[DFT-r2SCAN] bcc W Σ3 (112)[1-10] symmetric tilt grain boundary containing Cu solute, one solute atom per 0.74 nm² (remark: not checked against measurements): free-surface segregation energy from a substitutional site in bulk W (negative if bound) (solute at its most stable site on either fracture surface) = -1.70 eV